Compound & Symmetry & Theory & G [GPa] & Modulus of elasticity [GPa] \\
\hline
IrGe & Pnma & r²SCAN & 68 & 182 \\
Be3B2O3N2 & R3m & r²SCAN & 232 & 548 \\
tetragonal ZnBa$_3$O$_4$ & P4/mmm & r²SCAN & 32 & 84 \\
rhombohedral Sb$_4$Te$_2$Se & R-3m & r2SCAN+rVV10 & 21 & 51 \\
orthorhombic OsNbSb & Pnma & r²SCAN & 59 & 159 \\
orthorhombic MnNi$_{15}$O$_{16}$ & Immm & r2SCAN+U & 105 & 269 \\
Bi2Mg4Al8Te13 & I-4 & r2SCAN+rVV10 & 18 & 44 \\
NiRuAl2 & Fm-3m & r²SCAN & 101 & 259 \\
Ca5O(PO4)3 & P63/m & r²SCAN & 43 & 111 \\
orthorhombic GaRu$_3$Ge$_2$ & Cmmm & r²SCAN & 76 & 206 \\
orthorhombic Be$_2$Ta$_3$Si & Pnma & r²SCAN & 146 & 356 \\
tetragonal RuCoLi$_2$Sb$_2$ & P-4m2 & PBEsol & 28 & 73 \\
rhombohedral V$_4$Li$_3$B$_{10}$F$_2$ & R-3m & r²SCAN & 120 & 292 \\
trigonal Bi$_2$NbSc & P-3m1 & r2SCAN+rVV10 & 38 & 98 \\
CuPt-ordered In$_2$SbAs & R3m & r2SCAN+rVV10 & 24 & 63 \\
trigonal copper tantalum telluride & P3m1 & r2SCAN+rVV10 & 15 & 40 \\
monoclinic In$_3$AsTe$_3$ & Cm & r2SCAN+rVV10 & 18 & 45 \\
rhombohedral BST50 & R3m & r²SCAN & 62 & 162 \\
Na2Li8Cu19 & P-3m1 & r2SCAN+rVV10 & 34 & 87 \\
cubic Ir$_7$Mg$_4$As$_6$ & Im-3m & r²SCAN & 71 & 188 \\
LiPt4CuZnAl & P4/mmm & PBEsol & 70 & 186 \\
cubic Ir$_3$Si$_7$ & Im-3m & r²SCAN & 126 & 315 \\
HfTi2TaC3N & R3m & r²SCAN & 207 & 498 \\
monoclinic Ti$_{10}$N$_{13}$ & C2/m & r²SCAN & 139 & 345 \\